Computed values

Task: estimate the PBEsol+D3(BJ) result for the neutral Se vacancy (VSe) (site 2 of 4) in trigonal Bi4InSe7 (P-3m1) (36-atom cell, μ_i = μ_i(pure element)) (remark: doubtful: it includes the strain energy of another functional's geometry).
Answer: energy of formation 1.46 eV